First-principles data

amorphous Si4O5N2, reaction Si-N + H2O → Si-OH + H-N of one molecule with one Si-N bond, at one 1.75 Å bond picked for a low transition state, with the attacked Si bonded to 2 O and 2 N, and the leaving N to 3 Si at angles of 115° and 129° to the bond; PBE0-D3(BJ) on r2SCAN+rVV10 geometries (remark: barely checked against measurements; a learned potential made the glass; probably about 0.2 eV too low, to judge by coupled cluster on molecules; the attacked bond doesn't fully break); transition-state energy (relative to the free gas and the empty glass) 0.04 eV; activation barrier (from the molecule's lowest state beside the bond) 0.61 eV
monoclinic hafnium oxide (P2₁/c), Pd on the Hf site (PdHf); HSE06 hybrid DFT (remark: less sure for a partly filled d or f shell; the host's gap may be too narrow); transition level above valence band (-2/-3) 4.36 eV; transition level below conduction band (-2/-3) 1.32 eV; transition level above valence band (-3/-4) 5.24 eV; transition level below conduction band (-3/-4) 0.44 eV
gas-phase reaction ZrCp(NMe2)3 → ZrCpH(NMe2)2 + MeN=CH2; CCSD(T)//PBE0-D3(BJ) (remark: not checked against measurements); activation enthalpy at 298 K (one step) 181.4 kJ/mol
amorphous In-Ga-Zn-O (In:Ga:Zn = 5:1:6), O atom (neighbours Zn at 1.98 Å (which has 5 O), Zn at 1.99 Å (5 O), Zn at 2.00 Å (5 O), In at 2.12 Å (5 O)), pristine structure from quench run 4; r2SCAN meta-GGA (remark: not checked against measurements; a learned potential made the glass); initial-state O 1s binding-energy shift (relative to its element's mean in the defect-free film) 0.04 eV
CH2NH adsorbed on Si-terminated Mo5Si3(110); rev-vdW-DF2 (remark: this method missed its lab check on binding energies); harmonic free energy of adsorption at 10 Pa (200 °C) -0.86 eV; harmonic free energy of adsorption at 10 Pa (300 °C) -0.58 eV; harmonic free energy of adsorption at 10 Pa (400 °C) -0.30 eV
amorphous In-Ga-Zn-O (In:Ga:Zn = 1:1:2), Ga atom (bonded to 4 O; 3.11 Å from the defect) at an O vacancy (charge +2; the missing O was bonded to 1 In, 1 Ga and 2 Zn; nearest metals Zn at 1.8 Å, In at 2.3 Å, Zn at 2.5 Å, Zn at 3.0 Å and Ga at 3.1 Å); r2SCAN meta-GGA (remark: not checked against measurements; a learned potential made the glass; includes a lasting rearrangement of the glass; without the cell's charged background, about 0.2 eV higher per unit of positive charge; with the core hole its sign may differ); initial-state Ga 1s binding-energy shift (relative to its element's mean in the defect-free film) 0.02 eV; initial-state Ga 1s binding-energy shift (relative to the same atom without the defect) 0.22 eV
amorphous MoO3 with 4.1 OH per nm² (a model of molybdenum's native oxide), MoO2Cl2 adsorbed on a full inhibitor layer of aniline (bound by aniline + OH* → C6H6N* + H2O; 2.7 per nm²), less one molecule per cell,, 1.46 nm² cell, gas at 10 Pa; transition-state theory on optB88-vdW//r2SCAN+rVV10 (remark: not checked against measurements; a structure isn't fully relaxed; one patch of a glass that a learned potential made; with estimated vibrations); log10 of the equilibrium fractional coverage by the intact molecule, ignoring reactions (400 °C) -4.6
bare Ge(100), with buckled dimers (p(2×2)), surface Ge atom (bonded to H and 3 Ge; 0.4 Å below the adsorbate-free surface's top heavy atom) beside reacted HBr (split into Br (on Ge) and H (on Ge)), coverage 0.78 per nm²; r2SCAN ΔSCF on r2SCAN+rVV10 geometries (remark: its lab check passed, but had no case like this; a 3p hole stands in for the 3d one; other products may be lower); core-level Ge 3d5/2 binding energy (from the vacuum level of the adsorbate-free surface, calibrated to one measured line) 34.00 eV; core-level Ge 3d5/2 binding-energy shift (relative to the substrate's own line) 0.20 eV; initial-state part of the Ge 3d5/2 shift (relative to the substrate's own line) 0.03 eV; final-state (screening) part of the Ge 3d5/2 shift (relative to the substrate's own line) 0.17 eV
amorphous In-Zn-O with In:Zn = 1:1, In atom (bonded to 5 O and 1 H; to 6 O without the defect; 2.24 Å from the defect) at an O vacancy holding two H (charge +2; as one H on metal and a hydroxyl; the missing O was bonded to 3 In and 1 Zn; nearest metals Zn at 1.9 Å, In at 2.2 Å, In at 2.2 Å, In at 2.7 Å and Zn at 3.3 Å); r2SCAN meta-GGA (remark: such values missed their lab check, which had only other elements; a learned potential made the glass; the structure isn't a minimum in HSE06); quadrupole coupling C_Q of ¹¹⁵In -165 MHz; field-gradient asymmetry η 0.40
bond cleavage in gaseous SiOF(OH)⁻ yielding SiO(OH)⁻ and a neutral F atom; ωB97M-V//ωB97X-D3(BJ) (remark: not checked against measurements); dissociation energy at 0 K 4.66 eV
Pca2₁ Hf₀.₅Zr₀.₅O₂ with 6.25% Sn on the cation sites, (111) thin film under 0% biaxial strain, one quasirandom Hf₁₅Zr₁₅Sn₂O₆₄ supercell; r2SCAN meta-GGA (remark: not checked against measurements); lattice constant a 5.277 Å; lattice constant b 5.045 Å; lattice constant c 5.078 Å
the gas-phase reaction WOCl4(AsH3) → WOCl4 + AsH3; CCSD(T)//PBE0-D3(BJ); bond dissociation enthalpy at 298 K 33.3 kJ/mol
amorphous In2O3, In atom (neighbours O at 2.05, 2.10, 2.13, 2.15 and 2.27 Å; nearest metal In at 3.15 Å; 4.4 Å from the defect) at an O vacancy (charge +1; the missing O was bonded to 3 In; nearest metals In at 1.9 Å, In at 2.0 Å, In at 2.9 Å, In at 3.6 Å and In at 3.7 Å); HSE06 on r2SCAN geometries (remark: not checked against measurements; a learned potential made the glass; it may ionize in a larger cell; this method's Ga and In couplings were 30 to 70% too small in two measured radicals; the isotropic part lacks core polarization; this form is never the stable one in HSE06); isotropic ¹¹⁵In hyperfine coupling 126 MHz; principal ¹¹⁵In hyperfine value (smallest in size) 122 MHz; principal ¹¹⁵In hyperfine value (middle in size) 122 MHz; principal ¹¹⁵In hyperfine value (largest in size) 133 MHz
the gas-phase dissociation OsOF → OsO + F; r2SCAN-D4//ωB97X-D3(BJ) (remark: not checked against measurements; a ground state's spin is unsure; lacks the spin-orbit correction); bond dissociation energy at 0 K 5.41 eV
W(110) (clean surface), reaction Hf(NMe2)4 → Hf(NMe2)3* + NMe2* (Hf(NMe2)4 = tetrakis(dimethylamido)hafnium) at a full inhibitor layer of butanal (bound by butanal → C4H7O* + ½ H2; 4.0 per nm²), less one molecule per cell,, surface cell area 1.48 nm²; r2SCAN+rVV10; reacting Hf-N distance at the transition state 3.06 Å; reacting N-W distance at the transition state 2.12 Å
reaction HI* + O* → OH* + I* on Al-terminated γ-TiAl(110); RPBE//rev-vdW-DF2; activation barrier from the separately adsorbed reactants 0.16 eV
reaction MoHCp(CO)3* + H* → MoH(CO)3* + CpH* on Mo(110); rev-vdW-DF2 (remark: this method puts whole depositions too far uphill); reaction energy (each species adsorbed separately) 0.47 eV
reaction Al(CH3CH(CH2)CH3)(Me-amd)* → Al(CH3CH(CH2)CH3)* + Me-amd* on Al-terminated θ-CuAl2(001), Me-amd: N,N'-dimethylacetamidinate; harmonic transition-state theory on r2SCAN+rVV10//rev-vdW-DF2 (remark: the same calculation in rev-vdW-DF2 missed its lab check on barriers; the saddle has no imaginary mode on a rigid slab; DFT didn't follow the whole path); log10 of the forward rate constant in s⁻¹ (200 °C) 1.3; log10 of the forward rate constant in s⁻¹ (300 °C) 3.4; log10 of the forward rate constant in s⁻¹ (400 °C) 4.8; log10 of the backward rate constant in s⁻¹ (300 °C, per site at unit coverages) 5.1
InCl(NH₃)⁺ + Cl + 2e⁻ channel in electron ionization of gaseous InCl₂(NH₃); ωB97M-V//ωB97X-D3(BJ) (remark: not checked against measurements); thermochemical threshold energy at 0 K 10.47 eV
interstitial H in amorphous In-Ga-Zn oxide (In:Ga:Zn = 2:3:1), mean over samples, Fermi level at the conduction band minimum, against ½H2; HSE06 hybrid DFT (remark: a learned potential made the glass; the activation energy is too high, to judge by measurements); lowest formation energy plus long-range migration barrier (charge +1) 0.40 eV
rutile TiO2, (101) film strained 25% of the way to the lattice of IrO2, space group P21/c, the ideal rutile cell's axes, single domain at 0 K and fixed strain; DFT (PBEsol) (remark: the same calculation in r2SCAN+rVV10 missed its lab check; a very soft mode makes the permittivity uncertain normal to the film; functionals disagree over twofold along one direction; its symmetry isn't settled; undoped rutile TiO2 comes out much too soft); mean static permittivity 660; static permittivity normal to the film 1040; static permittivity along a 440; static permittivity along b 352; static permittivity along c 1200
H_i in low-density a-InGaZnO₄ (ρ = 5.53 g/cm³), site mean, E_F set to the CBM, μ = ½E(H₂); HSE06 (relaxed in HSE06) (remark: a learned potential made the glass; not checked against measurements; some of its traps are shallow in r2SCAN, and may ionise in a larger cell); formation energy (charge -1) 0.29 eV
Al(CH2CHCH2)(C2H5)2 adsorbed on Al/Rh-terminated RhAl(110); rev-vdW-DF2; zero-point energy change on adsorption 0 eV; net Bader charge on the adsorbate 0.07 e; work function change on adsorption (one adsorbate per 1.01 nm²) -0.73 eV; highest harmonic wavenumber of the adsorbate 3079 cm-1
hydrogenated amorphous carbon (a-C:H) with 36% H (modelled as C96H54), one H2O molecule, at one cell's lowest site, centred 2.35 Å from the nearest atom of the undisturbed glass, closest contact H to H 1.95 Å; PBE0-D3(BJ) on r2SCAN+rVV10 geometries (remark: not checked against measurements; the glass is a bond-switching model; for the intact gas, which may also react with the glass); solution energy (from the free gas, negative if bound) -0.37 eV